compound	space group	system	functional	remark	result
amorphous SiBCN with 8 at.% H (Si₂₈B₂₄N₅₄C₈H₁₀ model)	-	one Xe atom, at one cell's lowest site, centred 3 Å from the nearest atom of the undisturbed glass, closest contact Xe to H 3.03 Å, at rest	r2SCAN+rVV10	the glass is a bond-switching model	Bader charge of Xe 0.02 e; largest displacement of an atom of the glass 0.11 Å; strain energy of the glass 0.03 eV
Ti-doped Σ7 (111) twist grain boundary in fcc Cu	-	substituting for Cu, 0.86 solute atoms per nm²	r²SCAN	the solute changed the boundary's structure	shortest Ti-Cu distance 2.48 Å; Bader charge of the Ti solute 1.38 e; expansion normal to the boundary, relative to the clean one 0.02 Å
excess Rh atom dissolved in P-doped SiO2 glass with P:Si of 1:8	-	charge +2, Fermi level at mid-gap, mean over cells' lowest sites	HSE06 on r2SCAN geometries	not checked against measurements; the glass is a bond-switching model	solution energy (against a free Rh atom) -0.12 eV
unsupported (110) nanosheet of 4 cation layers taken from the Pbcn polymorph of TiO₂ (isostructural with α-PbO₂)	-	indexed on a 4.5 × 5.5 × 4.9 Å cell, with 2 HF taken up on each face per 35 Å² cell	r2SCAN+rVV10	not checked against measurements	spacing between cation layers 1 and 2 (counted from the surface, mean of both faces) 3.500 Å; spacing between cation layers 2 and 3 (counted from the surface, mean of both faces) 3.501 Å
reaction Co(tmeda)Cl2(g) + 3 SiH3N(CH3)2(g) → CoSi2(s) + tmeda(g) + 3 HN(CH3)2(g) + SiCl2(g) + 3 H2(g)	-	tmeda: tetramethylethylenediamine	rev-vdW-DF2	this method missed its lab check, putting depositions too far uphill	electronic reaction energy -0.59 eV; reaction free energy with each gas at 1 bar (200 °C) -2.93 eV; reaction free energy with each gas at 1 bar (300 °C) -3.40 eV; reaction free energy with each gas at 1 bar (400 °C) -3.87 eV
Ge	-	Ga_Ge-Fᵢ associate, at the measured lattice, charge 0, C1 but nearly Cs symmetry, local vibrational mode: the 2nd highest of 2	r²SCAN	-	share of the mode's kinetic energy (on a Ga 1.95 Å from the defect's F) 0.32; share of the mode's kinetic energy (on a Ge 1.86 Å from the defect's F) 0.19; share of the mode's kinetic energy (on the defect's F) 0.11; share of the mode's kinetic energy (on a nearby Ge, the highest in share of 3 such) 0.10; share of the mode's kinetic energy (on a nearby Ge, the 2nd highest in share of 3 such) 0.09; share of the mode's kinetic energy (on a nearby Ge, the 3rd highest in share of 3 such) 0.07
hydroxylated m-HfO₂(1̄11) with terminal and bridging OH coverages of 2.3 and 2.3 nm⁻²	-	C atom (in C6H16HfN2; bonded to 3 H and N; C-N 1.47 Å) of the adsorbed product of the step O-H* + O-Hf(NEtMe)3* → (O)2Hf(NEtMe)2* + HNEtMe (earlier: Hf(NEtMe)4 binds at O-H and loses NEtMe as HNEtMe), coverage 0.76 per nm²	HSE06 ΔSCF on r2SCAN+rVV10 geometries	not checked against measurements; the product may have lower forms	core-level C 1s binding-energy shift (relative to C bonded to 3 H and N in gaseous Hf(NEtMe)4, a mean over 4 such atoms) -0.99 eV
amorphous In-Ga-Zn oxide (In:Ga:Zn = 10:1:1)	-	O atom (bonded to 3 In and 1 Ga; 3.59 Å from the defect) at interstitial H (charge -1; as a hydroxyl; nearest metals In at 2.7 Å, In at 2.8 Å, In at 2.8 Å, In at 3.0 Å and In at 3.0 Å)	HSE06 on r2SCAN geometries	such values missed their lab check; a learned potential made the glass; metals trap two of the electrons, and in HSE06 such forms are almost never as stable as charge +1; includes a lasting rearrangement of the glass	quadrupole coupling C_Q of ¹⁷O -1.59 MHz
amorphous GaZnO_x (Ga/Zn = 1/1)	-	Zn atom (bonded to 4 O; 3.96 Å from the defect) (the higher in shift of 2 such) at an O vacancy holding one H (charge +1; as H on metal; the missing O was bonded to 3 Ga; nearest metals Ga at 1.9 Å, Ga at 2.4 Å, Ga at 2.8 Å, Zn at 2.9 Å and Zn at 3.4 Å)	r²SCAN	not checked against measurements; a learned potential made the glass; without the cell's charged background, about 0.2 eV higher per unit of positive charge; with the core hole its sign may differ	initial-state Zn 1s binding-energy shift (relative to its element's mean in the defect-free film) 0.14 eV; initial-state Zn 1s binding-energy shift (relative to the same atom without the defect) 0.05 eV
amorphous InGaZnO4 with 6.9 OH per nm²	-	band of the Al-O stretch of OH bonded to Al and In (mixed with the Al-O stretch of O bonded to Al and two Zn; one mode per cell) at the reacting site after the step O-H* + O-AlCl2* → (O)2AlCl* + HCl (earlier: AlCl3 monomer binds at O-H and loses Cl as HCl), 1.2 nm² cell	PBEsol	such values missed their lab check in r2SCAN+rVV10; one small patch, and a learned potential made the glass; other bonds also changed, which the equation doesn't show; the product may have lower forms	harmonic wavenumber 688 cm-1
antipolar orthorhombic (Pbca) Hf0.25Zr0.75O2 with Y on 12.5% of the cation sites and compensating vacancies on 3.12% of the O sites	-	stress-free, one quasi-random Zr21Hf7Y4O62 cell	r²SCAN	not checked against measurements; a more distorted form of the stress-free polar phase is lower	energy relative to the polar Pca21 phase -19.3 meV per formula unit
AlH(CH3) adsorbed on Al/Ni-terminated NiAl(110) precovered with 5.3 CH3 per nm²	-	0.94 nm² cell	RPBE//rev-vdW-DF2	the same calculation in rev-vdW-DF2 missed its lab check on clean surfaces	formation energy (against Al(s) and CH4(g)) 0.00 eV; change in adsorption energy from the clean surface (positive if weaker) 0.11 eV
elementary step AlCl₂I* → AlCl₂* + I* on D0₂₃-type ZrAl₃(110) with Al termination	-	-	RPBE//rev-vdW-DF2	this method puts whole depositions too far uphill	reaction energy (each species adsorbed separately) -0.24 eV
the reaction CH3CH* → CH2CH* + H* on Si-terminated HfSi(210) (axes b < c < a)	-	-	RPBE//rev-vdW-DF2	-	activation barrier from the adsorbed reactant 0.84 eV
amorphous InZnO_x (In/Zn = 1/2)	-	Zn atom (bonded to 4 O; 3.88 Å from the defect) at interstitial H (charge -1; as H on metal; nearest metals In at 1.8 Å, Zn at 1.9 Å, Zn at 2.1 Å, In at 2.9 Å and In at 2.9 Å)	r²SCAN	not checked against measurements; a learned potential made the glass; usually not the lowest form at this charge; without the cell's charged background, about 0.2 eV higher per unit of positive charge; with the core hole its sign may differ	initial-state Zn 1s binding-energy shift (relative to its element's mean in the defect-free film) 0.00 eV; initial-state Zn 1s binding-energy shift (relative to the same atom without the defect) -0.14 eV
(2×1) Si(100) with one chlorine atom chemisorbed on each atom of the surface dimers	-	etch step (*Si)2(*SiCl)SiCl → the surface without it + SiCl2(g) (SiCl2 leaving, with its neighbour's Cl; doped with As; As in place of a subsurface Si, two bonds from the site), 1.18 nm² cell	rev-vdW-DF2//r2SCAN+rVV10	r2SCAN+rVV10 missed its lab check on desorption; a state is metallic, and so sensitive to the k-mesh; for the first to leave a perfect terrace; for very heavy doping, and the dopant's effect is uncertain by about 0.1 eV	reaction energy (to the separated products) 4.32 eV
Ir(111), with a quarter layer of O in fcc hollows (2×2)	-	C atom (in C4H12NSi; bonded to 3 H and Si; one of 2 alike) of reacted SiMe3(NMe2) (split into C4H12NSi (on Ir and O) and CH3 (on O)), coverage 0.98 per nm²	PBEsol ΔSCF on r2SCAN+rVV10 geometries	not checked against measurements; other products may be lower; the hole is probably overscreened in this small cell	core-level C 1s binding-energy shift (relative to C bonded to 3 H and Si in gaseous SiMe3(NMe2), after adding the adsorbate-free surface's work function) 0.18 eV
a parallel bilayer of GaSe midway between AbbA BccB and AbbA CaaC stacking	-	at +2% biaxial strain, sites lettered from the bottom, anions in capitals	optB86b-vdW	not checked against measurements; sensitive to the choice of valence shells	energy relative to AbbA BccB stacking 16.64 meV per unit cell; interlayer spacing between the facing atomic planes 3.291 Å
α-cristobalite SiO₂(101) with a single-silanol density of 4.9 nm⁻²	-	band of the O-H stretch of hydrogen-bonded OH bonded to Si (the higher in wavenumber of 2 such; one mode per cell) at the reacting site after the step O-H* + Hf(OiPr)4 → O-Hf(OiPr)3* + iPrOH, 1.6 nm² cell	PBEsol	not checked against measurements; another conformer than in r2SCAN+rVV10; the product may have lower forms; rough, from few k-points	infrared intensity (per cell, summed over both in-plane directions) 940 km/mol
C	Fd-3m	Se on C's site, net spin 0 μB at charge +2 and 1 μB at charge +1	DD-r2SCAN	-	mass-weighted displacement ΔQ between the charge states (+2/+1) 1.56 amu^½ Å; largest displacement of an atom between the charge states (+2/+1) 0.15 Å
Ge–Si scission in SiGe by F⁻(aq) with NH₄⁺(aq) (cluster model: Ge(SiH₃)₃-SiH₃)	-	3 further explicit waters, etchant at 1 mol/L, its parts already together, an alternative to the lowest path found, direct path with no adduct	ωB97M-V/SMD//B3LYP-D4	this method missed its lab check; ωB97M-V's barriers for Ge and SiGe are far above those from measured etch rates	Gibbs energy barrier at 25 °C (largest rise from the reactants or any minimum reached first) 198.6 kJ/mol
amorphous In-Ga-Zn oxide (In:Ga:Zn = 2:1:3)	-	O atom (bonded to 2 In, 1 Ga and 1 Zn; 3.16 Å from the defect) at an O vacancy (charge +2; the missing O was bonded to 3 In and 1 Zn; nearest metals In at 2.1 Å, In at 2.4 Å, In at 2.7 Å, Zn at 2.8 Å and Zn at 3.4 Å)	HSE06 on r2SCAN geometries	such values missed their lab check; a learned potential made the glass; includes a lasting rearrangement of the glass	quadrupole coupling C_Q of ¹⁷O 1.81 MHz
amorphous mixed oxide of indium, gallium and zinc in the atomic proportions 3:2:1	-	O atom (of those within 4 Å) whose 1s level changes most at an O vacancy (charge +2)	r2SCAN with half a core hole	such values missed their lab check; a learned potential made the glass; some sites aren't minima in HSE06; some sites include a lasting rearrangement of the glass	centroid of the O K-edge absorption (over 528 to 548 eV, with 1 eV broadening, calibrated to ZnO's measured peak, mean over 36 sites) 538.64 eV; centroid of the O K-edge absorption (over 528 to 548 eV, with 1 eV broadening, calibrated to ZnO's measured peak, lowest of 36 sites) 538.15 eV; centroid of the O K-edge absorption (over 528 to 548 eV, with 1 eV broadening, calibrated to ZnO's measured peak, highest of 36 sites) 539.18 eV; scatter (1σ) of the centroid of the O K-edge absorption (over 36 sites) 0.29 eV; centroid of the O K-edge absorption (over 528 to 548 eV, with 1 eV broadening, calibrated to ZnO's measured peak, mean over the 4 sites where it's bonded to 2 In and 1 Ga) 538.50 eV; centroid of the O K-edge absorption (over 528 to 548 eV, with 1 eV broadening, calibrated to ZnO's measured peak, mean over the 5 sites where it's bonded to 2 In, 1 Ga and 1 Zn) 538.64 eV
ordered Mg₀.₅Zn₀.₅O	Pmc2₁	Gd_Mg defect, an ordered alloy, with the pure elements as reservoirs	HSE06	the guest's 4f shell is frozen; not checked against measurements	formation energy with Fermi level in mid gap -1.97 eV; most stable charge with Fermi level in mid gap 1 e; formation energy with Fermi level at valence band top (charge +1) -3.90 eV